LiMgVO4 (I-4); DFT-r2SCAN; formation enthalpy: -2.63 eV per atom
Cs3KS2 (Imm2); DFT-r2SCAN; formation enthalpy: -1.08 eV per atom
La2Rh15In2 (R-3m); DFT-r2SCAN; formation enthalpy: -0.26 eV per atom
Sb2Te2Se (P2_1/m); r2SCAN+rVV10; formation enthalpy: -0.17 eV per atom
RaV2H6 (Fd-3m); DFT-r2SCAN; formation enthalpy: -0.41 eV per atom
Au2Sn4P3 (R-3m); DFT-r2SCAN; formation enthalpy: -0.04 eV per atom
C2H6SBr2 (P21/m); r2SCAN+D4; formation enthalpy: -0.20 eV per atom
TlLuZr2S6 (P6_3/mcm); r2SCAN+rVV10; formation enthalpy: -1.73 eV per atom
Si5TeO12 (C2); DFT-r2SCAN; formation enthalpy: -2.64 eV per atom
Hg3AsSe4Cl (P6_3mc); r2SCAN+rVV10; formation enthalpy: -0.35 eV per atom
BaPtCl6 (F-43m); DFT-r2SCAN; formation enthalpy: -1.53 eV per atom; vs experiment: BaPtCl6 (phase not stated): formation enthalpy = -286.8 kcal/mol (298 K)
RbTlSe2 (R-3m); r2SCAN+rVV10; formation enthalpy: -0.70 eV per atom
RbKMn2F6 (Fm-3m); r2SCAN+U; formation enthalpy: -3.04 eV per atom
C5H2NBrCl4 (P1), ISPIN = 1; r2SCAN+D4; formation enthalpy: -0.03 eV per atom
brannerite-type MgV2O6 (C2/m); r2SCAN+rVV10; formation enthalpy: -2.70 eV per atom; vs experiment: formation enthalpy = -2208.3 kJ/mol (298 K)
Li5TlS4 (P-3m1); DFT-r2SCAN; formation enthalpy: -1.17 eV per atom